We ran PBEsol on the (110) surface plane of MgPt<sub>2</sub>Al in P4/mmm (thickness t = 8.2 Å) and found that its surface energy per unit area is 1.63 J m-2.